We ran DFT (PBEsol) on ordered PdSe0.25S0.75 [P-1] and found that its ΔH_mix relative to PdSe (P42/m) and PdS (P42/m) is 2.930 meV per atom.